Simulation summary

compound	space group	case	theory	remark	result
YF3 (yttrium trifluoride)	P-3c1, #165	negative charge carriers (e⁻)	r²SCAN + SOC	The electrons are so heavy that they may hop rather than move in bands, which the calculation assumes	thermopower at 600 K for a doping level of 1e+18 cm⁻³ -833 μV K⁻¹; thermopower at 600 K for a doping level of 1e+19 cm⁻³ -635 μV K⁻¹; thermopower at 600 K for a doping level of 1e+20 cm⁻³ -436 μV K⁻¹; thermopower at 600 K for a doping level of 1e+21 cm⁻³ -235 μV K⁻¹
BiInO3 (bismuth indate)	Pna2_1, #33	holes in the valence band	r²SCAN + SOC	-	thermopower at 600 K for a doping level of 1e+18 cm⁻³ 819 μV K⁻¹; thermopower at 600 K for a doping level of 1e+19 cm⁻³ 620 μV K⁻¹; thermopower at 600 K for a doping level of 1e+20 cm⁻³ 422 μV K⁻¹; thermopower at 600 K for a doping level of 1e+21 cm⁻³ 223 μV K⁻¹
CaO2 (calcium peroxide)	Pna2_1, #33	negative charge carriers (e⁻)	HSE06 + SOC	-	thermopower at 600 K for a doping level of 1e+18 cm⁻³ -818 μV K⁻¹; thermopower at 600 K for a doping level of 1e+19 cm⁻³ -620 μV K⁻¹; thermopower at 600 K for a doping level of 1e+20 cm⁻³ -422 μV K⁻¹; thermopower at 600 K for a doping level of 1e+21 cm⁻³ -227 μV K⁻¹
GaPO3S	P1	holes	r²SCAN + SOC	-	thermopower at 600 K for a doping level of 1e+18 cm⁻³ 785 μV K⁻¹; thermopower at 600 K for a doping level of 1e+19 cm⁻³ 586 μV K⁻¹; thermopower at 600 K for a doping level of 1e+20 cm⁻³ 388 μV K⁻¹; thermopower at 600 K for a doping level of 1e+21 cm⁻³ 192 μV K⁻¹
ordered SiSe1.5S0.5	Cm, #8	negative charge carriers (e⁻)	HSE06 + SOC	-	thermopower at 600 K for a doping level of 1e+18 cm⁻³ -574 μV K⁻¹; thermopower at 600 K for a doping level of 1e+19 cm⁻³ -377 μV K⁻¹; thermopower at 600 K for a doping level of 1e+20 cm⁻³ -189 μV K⁻¹; thermopower at 600 K for a doping level of 1e+21 cm⁻³ -64 μV K⁻¹
K3NaW2O8	C2/c, #15	holes in the valence band	r²SCAN + SOC	The holes are so heavy that they may hop rather than move in bands, which the calculation assumes	thermopower at 600 K for a doping level of 1e+18 cm⁻³ 868 μV K⁻¹; thermopower at 600 K for a doping level of 1e+19 cm⁻³ 670 μV K⁻¹; thermopower at 600 K for a doping level of 1e+20 cm⁻³ 471 μV K⁻¹; thermopower at 600 K for a doping level of 1e+21 cm⁻³ 272 μV K⁻¹
BeSnAsP	Cc, #9	negative charge carriers (e⁻)	r²SCAN + SOC	The undoped crystal's own electrons and holes change the coefficient by 10 μV/K or more up to 10¹⁸ per cm³ at 900 K, and the second set's often at heavier doping and lower temperature too. Those values hang on the gap, and on giving electrons and holes the same relaxation time. r2SCAN usually makes a gap too narrow. HSE06 gives these bands a gap of 1.34 eV	thermopower at 600 K for a doping level of 1e+18 cm⁻³ -550 μV K⁻¹; thermopower at 600 K for a doping level of 1e+19 cm⁻³ -353 μV K⁻¹; thermopower at 600 K for a doping level of 1e+20 cm⁻³ -174 μV K⁻¹; thermopower at 600 K for a doping level of 1e+21 cm⁻³ -83 μV K⁻¹
Na3SnSi3O9F	C2/m, #12	negative charge carriers (e⁻)	r²SCAN + SOC	-	thermopower at 600 K for a doping level of 1e+18 cm⁻³ -501 μV K⁻¹; thermopower at 600 K for a doping level of 1e+19 cm⁻³ -305 μV K⁻¹; thermopower at 600 K for a doping level of 1e+20 cm⁻³ -130 μV K⁻¹
Ca2(CO3)F2	Pbcn, #60	holes in the valence band	r²SCAN + SOC	The holes are so heavy that they may hop rather than move in bands, which the calculation assumes	thermopower at 600 K for a doping level of 1e+18 cm⁻³ 865 μV K⁻¹; thermopower at 600 K for a doping level of 1e+19 cm⁻³ 666 μV K⁻¹; thermopower at 600 K for a doping level of 1e+20 cm⁻³ 468 μV K⁻¹; thermopower at 600 K for a doping level of 1e+21 cm⁻³ 266 μV K⁻¹
ZrS2 (zirconium(IV) sulfide)	R-3m, #166	negative charge carriers (e⁻)	r²SCAN + SOC	The undoped crystal's own electrons and holes change the coefficient by 10 μV/K or more up to 10¹⁸ per cm³ at 900 K, and the second set's often at heavier doping and lower temperature too. Those values hang on the gap, and on giving electrons and holes the same relaxation time. r2SCAN usually makes a gap too narrow. HSE06 gives these bands a gap of 1.62 eV	thermopower at 600 K for a doping level of 1e+18 cm⁻³ -662 μV K⁻¹; thermopower at 600 K for a doping level of 1e+19 cm⁻³ -464 μV K⁻¹; thermopower at 600 K for a doping level of 1e+20 cm⁻³ -270 μV K⁻¹; thermopower at 600 K for a doping level of 1e+21 cm⁻³ -106 μV K⁻¹
Mg2BN2Br	C2/c, #15	holes in the valence band	r²SCAN + SOC	-	thermopower at 600 K for a doping level of 1e+18 cm⁻³ 746 μV K⁻¹; thermopower at 600 K for a doping level of 1e+19 cm⁻³ 548 μV K⁻¹; thermopower at 600 K for a doping level of 1e+20 cm⁻³ 351 μV K⁻¹; thermopower at 600 K for a doping level of 1e+21 cm⁻³ 162 μV K⁻¹
SrY2Si2S8	Cc, #9	holes in the valence band	r²SCAN + SOC	The holes are so heavy that they may hop rather than move in bands, which the calculation assumes	thermopower at 600 K for a doping level of 1e+18 cm⁻³ 743 μV K⁻¹; thermopower at 600 K for a doping level of 1e+19 cm⁻³ 545 μV K⁻¹; thermopower at 600 K for a doping level of 1e+20 cm⁻³ 346 μV K⁻¹; thermopower at 600 K for a doping level of 1e+21 cm⁻³ 148 μV K⁻¹
double perovskite Cs2NaSmCl6	-	negative charge carriers (e⁻)	r²SCAN + SOC	-	thermopower at 600 K for a doping level of 1e+18 cm⁻³ -731 μV K⁻¹; thermopower at 600 K for a doping level of 1e+19 cm⁻³ -533 μV K⁻¹; thermopower at 600 K for a doping level of 1e+20 cm⁻³ -337 μV K⁻¹; thermopower at 600 K for a doping level of 1e+21 cm⁻³ -156 μV K⁻¹
RhF3 (rhodium trifluoride)	R-3c, #167	holes in the valence band	r²SCAN + SOC	The undoped crystal's own electrons and holes change the coefficient by 10 μV/K or more up to 10¹⁸ per cm³ at 900 K, and the second set's often at heavier doping and lower temperature too. Those values hang on the gap, and on giving electrons and holes the same relaxation time. r2SCAN usually makes a gap too narrow. HSE06 gives these bands a gap of 3.12 eV	thermopower at 600 K for a doping level of 1e+18 cm⁻³ 811 μV K⁻¹; thermopower at 600 K for a doping level of 1e+19 cm⁻³ 613 μV K⁻¹; thermopower at 600 K for a doping level of 1e+20 cm⁻³ 417 μV K⁻¹; thermopower at 600 K for a doping level of 1e+21 cm⁻³ 234 μV K⁻¹
YAgMo2O8	C2/m	holes	HSE06 + SOC	-	thermopower at 600 K for a doping level of 1e+18 cm⁻³ 734 μV K⁻¹; thermopower at 600 K for a doping level of 1e+19 cm⁻³ 536 μV K⁻¹; thermopower at 600 K for a doping level of 1e+20 cm⁻³ 338 μV K⁻¹; thermopower at 600 K for a doping level of 1e+21 cm⁻³ 140 μV K⁻¹
KBe2(BO3)F2 (potassium beryllium fluoroborate)	R-3c, #167	holes in the valence band	r²SCAN + SOC	-	thermopower at 600 K for a doping level of 1e+18 cm⁻³ 790 μV K⁻¹; thermopower at 600 K for a doping level of 1e+19 cm⁻³ 592 μV K⁻¹; thermopower at 600 K for a doping level of 1e+20 cm⁻³ 394 μV K⁻¹; thermopower at 600 K for a doping level of 1e+21 cm⁻³ 199 μV K⁻¹
TmCuSn	P6_3/mmc, #194	holes in the valence band	HSE06	-	thermopower at 600 K for a doping level of 1e+18 cm⁻³ -4 μV K⁻¹; thermopower at 600 K for a doping level of 1e+19 cm⁻³ -4 μV K⁻¹; thermopower at 600 K for a doping level of 1e+20 cm⁻³ -5 μV K⁻¹; thermopower at 600 K for a doping level of 1e+21 cm⁻³ -6 μV K⁻¹
Pb3Mg3(TeO6)(PO4)2	P321, #150	negative charge carriers (e⁻)	HSE06 + SOC	-	thermopower at 600 K for a doping level of 1e+18 cm⁻³ -515 μV K⁻¹; thermopower at 600 K for a doping level of 1e+19 cm⁻³ -319 μV K⁻¹; thermopower at 600 K for a doping level of 1e+20 cm⁻³ -140 μV K⁻¹; thermopower at 600 K for a doping level of 1e+21 cm⁻³ -28 μV K⁻¹
C14H8Li2O4 (lithium biphenyldicarboxylate)	P2_1/c, #14	negative charge carriers (e⁻)	r²SCAN + SOC	-	thermopower at 600 K for a doping level of 1e+18 cm⁻³ -742 μV K⁻¹; thermopower at 600 K for a doping level of 1e+19 cm⁻³ -543 μV K⁻¹; thermopower at 600 K for a doping level of 1e+20 cm⁻³ -345 μV K⁻¹; thermopower at 600 K for a doping level of 1e+21 cm⁻³ -141 μV K⁻¹
MgGa2O4 (magnesium gallate)	P4_122, #91	holes in the valence band	r²SCAN + SOC	-	thermopower at 600 K for a doping level of 1e+18 cm⁻³ 810 μV K⁻¹; thermopower at 600 K for a doping level of 1e+19 cm⁻³ 611 μV K⁻¹; thermopower at 600 K for a doping level of 1e+20 cm⁻³ 414 μV K⁻¹; thermopower at 600 K for a doping level of 1e+21 cm⁻³ 226 μV K⁻¹
LaAs2P	Pm, #6	negative charge carriers (e⁻)	r²SCAN + SOC	The undoped crystal's own electrons and holes change the coefficient by 10 μV/K or more up to 10¹⁹ per cm³ at 300 K, up to 10²⁰ at 600 K and up to 10²⁰ at 900 K, and the second set's often at heavier doping and lower temperature too. Those values hang on the overlap, and on giving electrons and holes the same relaxation time. r2SCAN can close a real gap. HSE06 gives these bands no gap	thermopower at 600 K for a doping level of 1e+18 cm⁻³ -32 μV K⁻¹; thermopower at 600 K for a doping level of 1e+19 cm⁻³ -48 μV K⁻¹; thermopower at 600 K for a doping level of 1e+20 cm⁻³ -85 μV K⁻¹
pyrite-type MgSe2	Pa-3	holes	HSE06 + SOC	-	thermopower at 600 K for a doping level of 1e+18 cm⁻³ 702 μV K⁻¹; thermopower at 600 K for a doping level of 1e+19 cm⁻³ 504 μV K⁻¹; thermopower at 600 K for a doping level of 1e+20 cm⁻³ 307 μV K⁻¹; thermopower at 600 K for a doping level of 1e+21 cm⁻³ 119 μV K⁻¹
SrSnTe2	P4/mmm, #123	holes in the valence band	r²SCAN + SOC	The undoped crystal's own electrons and holes change the coefficient by 10 μV/K or more up to 10¹⁸ per cm³ at 600 K and up to 10¹⁹ at 900 K, and the second set's often at heavier doping and lower temperature too. Those values hang on the gap, and on giving electrons and holes the same relaxation time. r2SCAN usually makes a gap too narrow. HSE06 gives these bands a gap of 0.50 eV	thermopower at 600 K for a doping level of 1e+18 cm⁻³ 344 μV K⁻¹; thermopower at 600 K for a doping level of 1e+19 cm⁻³ 222 μV K⁻¹; thermopower at 600 K for a doping level of 1e+20 cm⁻³ 146 μV K⁻¹
La3TiAs5	P63/mcm	electrons	HSE06 + SOC	-	thermopower at 600 K for a doping level of 1e+18 cm⁻³ 18 μV K⁻¹; thermopower at 600 K for a doping level of 1e+19 cm⁻³ 18 μV K⁻¹; thermopower at 600 K for a doping level of 1e+20 cm⁻³ 19 μV K⁻¹; thermopower at 600 K for a doping level of 1e+21 cm⁻³ 20 μV K⁻¹
InGa4Sb5	R3m	electrons	HSE06 + SOC	-	thermopower at 600 K for a doping level of 1e+18 cm⁻³ -221 μV K⁻¹; thermopower at 600 K for a doping level of 1e+19 cm⁻³ -164 μV K⁻¹; thermopower at 600 K for a doping level of 1e+20 cm⁻³ -116 μV K⁻¹
SrIn2P2	R-3m	electrons	r²SCAN + SOC	The undoped crystal's own electrons and holes change the coefficient by 10 μV/K or more up to 10¹⁸ per cm³ at 900 K, and the second set's often at heavier doping and lower temperature too. Those values hang on the gap, and on giving electrons and holes the same relaxation time. r2SCAN usually makes a gap too narrow. HSE06 gives these bands a gap of 0.95 eV	thermopower at 600 K for a doping level of 1e+18 cm⁻³ -371 μV K⁻¹; thermopower at 600 K for a doping level of 1e+19 cm⁻³ -226 μV K⁻¹; thermopower at 600 K for a doping level of 1e+20 cm⁻³ -200 μV K⁻¹; thermopower at 600 K for a doping level of 1e+21 cm⁻³ -105 μV K⁻¹
Ba3SrGe2	Ibam	holes	HSE06 + SOC	-	thermopower at 600 K for a doping level of 1e+18 cm⁻³ 11 μV K⁻¹; thermopower at 600 K for a doping level of 1e+19 cm⁻³ 304 μV K⁻¹; thermopower at 600 K for a doping level of 1e+20 cm⁻³ 176 μV K⁻¹; thermopower at 600 K for a doping level of 1e+21 cm⁻³ 45 μV K⁻¹
La2ScInO6	P2_1/c, #14	negative charge carriers (e⁻)	HSE06 + SOC	-	thermopower at 600 K for a doping level of 1e+18 cm⁻³ -579 μV K⁻¹; thermopower at 600 K for a doping level of 1e+19 cm⁻³ -384 μV K⁻¹; thermopower at 600 K for a doping level of 1e+20 cm⁻³ -209 μV K⁻¹; thermopower at 600 K for a doping level of 1e+21 cm⁻³ -84 μV K⁻¹
Sc2O3 (scandia)	R-3c, #167	negative charge carriers (e⁻)	HSE06 + SOC	-	thermopower at 600 K for a doping level of 1e+18 cm⁻³ -830 μV K⁻¹; thermopower at 600 K for a doping level of 1e+19 cm⁻³ -632 μV K⁻¹; thermopower at 600 K for a doping level of 1e+20 cm⁻³ -434 μV K⁻¹; thermopower at 600 K for a doping level of 1e+21 cm⁻³ -239 μV K⁻¹
ordered Ge0.75Si0.25O2	P3_221, #154	holes in the valence band	r²SCAN + SOC	The holes are so heavy that they may hop rather than move in bands, which the calculation assumes	thermopower at 600 K for a doping level of 1e+18 cm⁻³ 868 μV K⁻¹; thermopower at 600 K for a doping level of 1e+19 cm⁻³ 670 μV K⁻¹; thermopower at 600 K for a doping level of 1e+20 cm⁻³ 472 μV K⁻¹; thermopower at 600 K for a doping level of 1e+21 cm⁻³ 274 μV K⁻¹
half-Heusler ScPdSb	F-43m	holes	r²SCAN + SOC	The undoped crystal's own electrons and holes change the coefficient by 10 μV/K or more up to 10¹⁸ per cm³ at 300 K, up to 10¹⁹ at 600 K and up to 10²⁰ at 900 K, and the second set's often at heavier doping and lower temperature too. Those values hang on the gap, and on giving electrons and holes the same relaxation time. HSE06 gives these bands a gap of 0.40 eV	thermopower at 600 K for a doping level of 1e+18 cm⁻³ 81 μV K⁻¹; thermopower at 600 K for a doping level of 1e+19 cm⁻³ 202 μV K⁻¹; thermopower at 600 K for a doping level of 1e+20 cm⁻³ 172 μV K⁻¹; thermopower at 600 K for a doping level of 1e+21 cm⁻³ 61 μV K⁻¹
cubic double perovskite Sr2CaWO6	-	holes in the valence band	HSE06 + SOC	-	thermopower at 600 K for a doping level of 1e+18 cm⁻³ 816 μV K⁻¹; thermopower at 600 K for a doping level of 1e+19 cm⁻³ 618 μV K⁻¹; thermopower at 600 K for a doping level of 1e+20 cm⁻³ 419 μV K⁻¹; thermopower at 600 K for a doping level of 1e+21 cm⁻³ 223 μV K⁻¹